a vdW heterojunction of 1L PtS2 on 1L HfS2 with antiparallel AbC-AcB stacking order (site order bottom to top, uppercase = anion, coherently strained layers) was studied in DFT-LDA (remark: not checked against measurements), where its interlayer spacing between the facing atomic planes equals 2.815 Å, its electrostatic potential step (vacuum above minus below) equals -48.5 mV, its interlayer shear mode of rigid layers equals 17.0 cm-1 and its interlayer breathing mode of rigid layers equals 33.9 cm-1.
Within r2SCAN meta-GGA, an H atom (neighbours Zn at 1.76 Å (which has 4 O), Zn at 1.81 Å (3 O), Zn at 2.11 Å (4 O); nearest O at 2.32 and 2.52 Å) with the most spin in its sphere at interstitial H (charge 0; as H on metal; nearest metals Zn at 1.8 Å, Zn at 1.8 Å, Zn at 2.1 Å, Zn at 2.4 Å and Ga at 3.0 Å) in amorphous In-Ga-Zn oxide (In:Ga:Zn = 1:3:6) (remark: a learned potential made the glass; the structure isn't a minimum in HSE06; this form is never the stable one in HSE06) is found to have a net s spin on the atom (in its PAW sphere) of 0.145 electrons.
the isolated neutral Be–Sr diatomic system (lowest-lying state found, rV(r)/(Z_1Z_2) in atomic units) was studied in scalar-relativistic r²SCAN (remark: not checked against measurements), where its screening function (1.4 Å apart) equals 0.00630, its screening function (1.5 Å apart) equals 0.00500, its screening function (1.6 Å apart) equals 0.00404, its screening function (1.8 Å apart) equals 0.00271, its screening function (2 Å apart) equals 0.00181 and its screening function (2.2 Å apart) equals 0.00124.
Within r²SCAN-D4//ωB97X-D3(BJ), the gas-phase ligand-exchange reaction MoO2I2 + Al(CH3)2Cl → MoO2ClI + Al(CH3)2I (remark: not checked against measurements) is found to have a reaction enthalpy at 298 K of 13.4 kJ/mol.
the gas-phase dissociative ionization e⁻ + AlEtCl2 → AlCl2⁺ + C2H5 + 2 e⁻ was studied in r²SCAN-D4//ωB97X-D3(BJ) (remark: not checked against measurements), where its thermochemical threshold energy at 0 K equals 10.98 eV.
The reaction MoF6 → MoF5* + F* at a full inhibitor layer of ethanol (bound by EtOH + OH* → C2H5O* + H2O; 3.4 per nm²) on a-SiO2 (4.1 OH/nm²) (cell footprint 1.45 nm², gas pressure set to 10 Pa) was studied in transition-state theory on optB88-vdW//r²SCAN+rVV10 (remark: not checked against measurements; one patch of a glass that a learned potential made; the slab has a lower form; with estimated vibrations), where its log10 of the rate constant of the reaction from the adsorbed state in s⁻¹ (400 °C) equals 4.8.
the (111)-plane intrinsic stacking fault in a random Al0.75In0.25As solid solution with the zinc blende structure (unsegregated) was studied in r2SCAN meta-GGA (remark: this method missed its lab check), where its fault energy equals 25.2 mJ/m².
Within PBE0-D3(BJ)/SMD//B3LYP-D4, the aqueous cleavage of the Si-O bond of SiF3-OSi(OH)3 (a cluster model of SiO2) by H2SO4 (3 further explicit waters, etchant at 1 mol/L, its parts already together, associative path) (remark: this method missed its lab check; in ωB97M-V/SMD it lies below a neighboring minimum, so is no barrier from that side) is found to have a Gibbs energy of the third transition state relative to the separated reactants (H transfer, 25 °C) of 50.1 kJ/mol.